Simulation summary

Crystal  Symmetry  System  Functional  Remark  Result
TlLuBeS₃  Cmcm, orthorhombic  -  r2SCAN meta-GGA  -  average electron effective mass 1.50 m₀
Rb₂PdBr₄  P4/mmm, tetragonal  -  r2SCAN+rVV10 shifted to the HSE06 gap  -  n⊥c (λ = 589 nm) 1.95; refractive index nc at 589 nm 1.65
Ca₈Bi₅At  I4̄, tetragonal  -  r2SCAN+rVV10  -  principal component of the electric field gradient at the astatine site 1.87 ×10²¹ V/m²; EFG asymmetry (At) 0.00
Rb₂Tl₂Cl₅  Ima2, orthorhombic  -  r2SCAN+rVV10  -  Tl 6s PDOS at EF (states/eV/Tl atom) 0.22; Tl 6p PDOS at EF (states/eV/Tl atom) 0.029; Cl 3p PDOS at EF (states/eV/Cl atom) 0.096
Y2Ir4AlSn3  P-4m2  -  r2SCAN meta-GGA  -  Drude plasma energy ħΩ_p 3.72 eV; root mean square (RMS) electron velocity on the Fermi surface 4.10 ×10⁵ m/s; ρλ 16.2 ×10⁻¹⁶ Ω m²; lowest plasma frequency ωp 2.83 eV; Drude plasma energy (maximum over directions) 4.09 eV; figure of merit ρλ along the optimal transport axis 14.1 ×10⁻¹⁶ Ω m²
VPt₆Sn  P4/mmm, tetragonal  -  r2SCAN meta-GGA  -  cell volume per atom 15.6 Å3/atom
V₅Mo₂Ir  I4/mmm, tetragonal  -  r2SCAN meta-GGA  -  density of states at the Fermi energy including spin-orbit interaction 0.47 per eV per atom
Sc4CuAl3  P4/mmm  -  r2SCAN meta-GGA  -  mean Bader charge on scandium atoms 1.34 e; mean Bader charge on copper atoms -1.45 e; mean Bader charge on aluminum atoms -1.31 e
Li₂InRhO₄  P2/m, monoclinic  -  r2SCAN meta-GGA  -  electron effective mass me* at 8° from the (001) normal 0.80 m₀; electron effective mass along b 1.2 m₀; electron effective mass me* at 8° from a 1.2 m₀
Mg3Zn2Ga  P4/mmm  -  r2SCAN meta-GGA  -  spectral extent of optical hyperbolicity 0.00 eV; ⟨ε2^inter⟩ (800–2500 nm) 51
Y3GaO6  Cmc21  -  r2SCAN meta-GGA  -  shear modulus of elasticity 68.2 GPa; Young's modulus (Y) 178 GPa; lateral contraction ratio ν 0.30; ρ_calc 5.42 g/cm³; K 149 GPa; elastic anisotropy index Aᵁ 0.41
Rb₃Ac₂BiS₆  C2/m, monoclinic  -  r2SCAN+rVV10  -  formation energy relative to the convex hull 3 meV per atom; E_coh per atom 4.36 eV atom⁻¹; ρ_calc 4.95 g/cm³; E_form (SOC) -1.733 eV atom⁻¹
Ni₂Rh₇Ir₂  P1̄, triclinic  -  r2SCAN meta-GGA  metallic, and in good metals electrons carry most of the heat  ratio of bulk modulus to shear modulus 1.86; P-wave velocity VP 5.85 km s⁻¹; transverse acoustic velocity 3.27 km s⁻¹; mean sound speed 3.64 km s⁻¹; Debye temperature (ΘD) 457 K; minimum phonon thermal conductivity 1.2 W m⁻¹ K⁻¹
YNi₂RuB  P4/mmm, tetragonal  -  r2SCAN meta-GGA  -  bare conduction-electron plasma energy Ep 2.17 eV; lowest bare plasma energy over all polarisations 1.86 eV; energy of the lowest-lying plasmon 6.55 eV; total solar absorptance of an opaque surface 44 %; luminous transmittance of a 10 nm thick film 19 %; spectral extent of optical hyperbolicity 0.00 eV
Sc₄Au₃Sn  R3̄m, rhombohedral  -  r2SCAN meta-GGA  -  bare conduction-electron plasma energy Ep 3.50 eV; energy of the lowest-lying plasmon 12.82 eV; total solar absorptance of an opaque surface 48 %; luminous transmittance of a 10 nm thick film 38 %; spectral extent of optical hyperbolicity 0.00 eV; ⟨ε2^inter⟩ (800–2500 nm) 24
NdIrP  I4₁md, tetragonal  -  r2SCAN meta-GGA  metallic, and in good metals electrons carry most of the heat  ratio of bulk modulus to shear modulus 3.02; P-wave velocity VP 4.56 km s⁻¹; transverse acoustic velocity 2.19 km s⁻¹; mean sound speed 2.46 km s⁻¹; Debye temperature (ΘD) 270 K; minimum phonon thermal conductivity 0.68 W m⁻¹ K⁻¹
KCr₂F₁₂  P1̄, triclinic  -  r2SCAN+U+rVV10  -  cell volume per atom 12.7 Å3/atom
Ta₂NbC₃  Immm, orthorhombic  -  r2SCAN meta-GGA  -  bulk modulus 331 GPa
geminite (CuHAsO₄·H₂O)  -  -  r2SCAN+rVV10  -  theoretical band gap Eg 1.09 eV
RhRuS4  P21/c  99Ru Mössbauer spectrum  r2SCAN meta-GGA  -  Ru IS vs. Ru metal -0.45 mm/s; electric quadrupole interaction parameter eQV_zz for ruthenium -0.30 mm/s; principal component of the electric field gradient at the ruthenium site -3.91 ×10²¹ V/m²; EFG asymmetry (Ru) 0.24
CaPt₅Sb₂  Immm, orthorhombic  -  r2SCAN meta-GGA  -  formation enthalpy -0.49 eV atom⁻¹
K₅AgO₂Cl₂  Cmmm, orthorhombic  -  r2SCAN+rVV10  -  principal component of the electric field gradient at the silver site -27.7 ×10²¹ V/m²; EFG asymmetry (Ag) 0.11; principal component of the electric field gradient at the oxygen site 8.34 ×10²¹ V/m²; EFG asymmetry (O) 0.08; magnitude of the O quadrupole coupling constant 5.16 MHz; highest ν_NQR(O) 1.55 MHz
HfTe₂S₆  C2/m, monoclinic  -  r2SCAN+rVV10 shifted to the HSE06 gap  -  theoretical offset of the absorption onset above the band gap 0.17 eV; threshold energy for direct absorption of 10 per micrometer 2.00 eV; optical absorption coefficient for vertical transitions at a wavelength of 589 nm 15 per μm; maximum theoretical PV efficiency for a 0.5-micrometer-thick absorber (direct absorption only) 26.7 %
Rb₅GaAs₂  R3̄m, rhombohedral  -  r2SCAN+rVV10  -  wavelength at the reflectance minimum 720 nm; reflectivity at the bottom of the spectral dip 3 %
LaGaBr₄  C2/m, monoclinic  -  r2SCAN+rVV10  -  formation energy relative to the convex hull 144 meV per atom; E_coh per atom 3.80 eV atom⁻¹; ρ_calc 4.14 g/cm³
Sr₂Au₂Ge₃  Cmcm, orthorhombic  -  r2SCAN meta-GGA  -  Sr 4d PDOS at EF (states/eV/Sr atom) 0.25; Au 5d PDOS at EF (states/eV/Au atom) 0.11; Ge 4s PDOS at EF (states/eV/Ge atom) 0.033; Ge 4p PDOS at EF (states/eV/Ge atom) 0.34
W₂O₃(PO₄)₂  P2₁/m, monoclinic  -  r2SCAN shifted to the HSE06 gap  -  threshold energy for direct absorption of 1 per micrometer 3.97 eV; theoretical offset of the absorption onset above the band gap 0.14 eV; threshold energy for direct absorption of 10 per micrometer 4.47 eV; optical absorption coefficient for vertical transitions at a wavelength of 589 nm 0.00 per μm; maximum theoretical PV efficiency for a 0.5-micrometer-thick absorber (direct absorption only) 0.1 %
K₂Ce₂InS₆  C2/m, monoclinic  -  r2SCAN+rVV10  -  Drude plasma energy ħΩ_p 0.15 eV; root mean square (RMS) electron velocity on the Fermi surface 0.14 ×10⁵ m/s; ρλ 298 ×10⁻¹⁶ Ω m²; lowest plasma frequency ωp 0.02 eV; Drude plasma energy (maximum over directions) 0.20 eV; figure of merit ρλ along the optimal transport axis 189 ×10⁻¹⁶ Ω m²
ZrCoZnIn  F-43m  -  r2SCAN meta-GGA  -  bulk modulus 113 GPa
CsLiRe₂O₈  P3̄m1, trigonal  -  r2SCAN meta-GGA  -  formation enthalpy -2.02 eV atom⁻¹
Mn₃Te₂Se₄  P3m1, trigonal  -  r2SCAN+rVV10  -  modulus of the Mn atomic spin moment with SO coupling 3.46 μB; modulus of the Te atomic spin moment with SO coupling 0.21 μB; modulus of the Se atomic spin moment with SO coupling 0.16 μB; total spin magnetization with SOC 9.40 μB per formula unit
K₃Na₂I₅  Immm, orthorhombic  -  r2SCAN shifted to the HSE06 gap+SOC  -  refractive index for 589 nm light polarised parallel to the a-axis 1.81; index of refraction along b at a wavelength of 589 nm 1.81; refractive index nc at 589 nm 1.82